Ba3RhAu (P21/m) by DFT-r2SCAN => mean interband ε2 from 800 to 2500 nm 19
CaMg2Cu9 (P63/mmc) by DFT-r2SCAN => states at the Fermi level 0.32 per eV per atom
Ca3CeNp2N6 (C2/m), 237Np Mössbauer spectrum by DFT-r2SCAN => isomer shift against NpAl2 (Np) -12 mm/s
ZnV2O6 (P-31m) by r²SCAN shifted to the HSE06 gap => onset of direct absorption at 1 per μm 2.87 eV, calculated onset above band gap 0.11 eV, onset of direct absorption at 10 per μm 3.07 eV, direct absorption at 589 nm 0.00 per μm, efficiency of an ideal solar cell 0.5 μm thick by direct absorption 5.8 %